Simulation summary

Crystal & Space group & System & Functional & Remark & Result \\
\hline
tetragonal Ta$_{4}$N$_{3}$ & I4/mmm & point defect Be$_\text{Ta}$, ordered-vacancy NaCl-type structure, most stable of the symmetry-inequivalent sites & r2SCAN meta-GGA & not checked against measurements; the ideal crystal is unstable in this method & solution energy (against bulk Be and bulk Ta) 1.27 eV \\
MoP & P-6m2 & interstitial Os & RPBE on r2SCAN geometries & not checked against measurements & solution energy (against bulk Os) 6.37 eV \\
additional nickel atom in the amorphous La$_{2}$Si$_{2}$O$_{7}$ matrix & - & charge state +3, E$_{F}$ at midgap, averaged over the lowest-energy site of each cell & PBEsol on r2SCAN geometries & not checked against measurements; a learned potential made the glass; the glass settled further in some cells & solution energy (against bulk Ni) 3.33 eV; solution energy (against a free Ni atom) -2.13 eV \\
additional gallium atom in the amorphous Pd$_{80}$Si$_{20}$ matrix & - & geometry-optimized from the largest cavities, site average & RPBE on r2SCAN geometries & not checked against measurements; a learned potential made the glass & solution energy (against bulk Ga) -0.91 eV \\
Mo2C & Pbcn & interstitial Si & PBEsol on r2SCAN geometries & not checked against measurements & solution energy (against bulk Si) 3.49 eV \\
hexagonal V$_{2}$AlC & P6$_{3}$/mmc & point defect Ni$_\text{Al}$ & optB86b-vdW on r2SCAN geometries & not checked against measurements & solution energy (against bulk Ni and bulk Al) 0.74 eV \\
WN & Pm-3m & Ga on W's site, rich limits set by the pure elements or spontaneous vacancies, ignoring other compounds & optB86b-vdW on r2SCAN geometries & not checked against measurements & solution energy (W-rich, Ga from bulk Ga) 2.75 eV; solution energy (N-rich, Ga from bulk Ga) 1.66 eV \\
hexagonal ZrB$_{2}$ & P6/mmm & point defect Rh$_\text{B}$ & RPBE on r2SCAN geometries & not checked against measurements; may not be converged with the cell's size & solution energy (against bulk Rh and bulk B) 4.07 eV \\